First-principles data

Crystal	Symmetry	Case	lab value	Functional	Remark	Result
Al1 As2 In2 Sb1	No. 119	-	-	GGA-PBEsol	-	shear modulus (Hill average) 26.10 GPa; Young's modulus (Hill average) 67.56 GPa; elastic constant C11 96.14 GPa; elastic constant C12 27.85 GPa; elastic constant C13 42.70 GPa; elastic constant C33 73.65 GPa
Te1 Zn1	No. 181	+2.25% axial strain in the [0001] direction	unstrained Te1 Zn1 (sphalerite, F-43m): band gap = 2.25 eV (at Γ)	GGA-PBEsol	-	calculated smallest direct gap 0.637 eV
Al2 Co3 W1	No. 123	(001) biaxial strain, ε∥ = +1.5%, ε⊥ = 0	-	AM05	-	density of states within about 0.2 eV of the Fermi level 0.511 states/eV per atom; energy relative to the unstrained cell 8.628 meV/atom; mean in-plane stress, positive in tension 7.751 GPa
B4 Co3 Ir3 Sc2	No. 65	-	-	LAK	doubtful: it includes the strain energy of another functional's geometry	energy of mixing from ScIr3B2 and ScCo3B2 in the P6/mmm structure -20.22 meV/atom
Cs1 N1 O3	No. 59	-	-	DFT-LDA	-	calculated smallest direct gap 3.056 eV
Cd1 Cl4 Nb1	No. 12	-	-	HISS+SOC	-	calculated band gap 0.00 eV
Ag3 K3 P2	No. 166	-	-	MACE-MPA-0 (machine-learned potential)	-	shear modulus (Hill average) 8.15 GPa; Young's modulus (Hill average) 21.92 GPa; elastic constant C11 38.82 GPa; elastic constant C12 11.71 GPa; elastic constant C13 16.47 GPa; elastic constant C33 48.96 GPa
CoNiCuAl3	P3m1	-	-	r²SCAN+rVV10	-	volume 11.9 Å³/atom